Calculated properties

With r²SCAN, we obtain for Au-197 Moessbauer spectrometry of AlAgAu2 [P4/mmm] a quadrupolar splitting for Au of 0.03 mm/s.